According to DFT (r2SCAN), barium vanadium sulfide (Ba₂VS₄) (Pnma, #62) has a sphericity of the equilibrium crystal shape of 0.90. According to DFT (r2SCAN), copper magnesium vanadium oxide (CuMgV₂O₇) (P2/c, #13) has a sphericity of the equilibrium crystal shape of 0.90.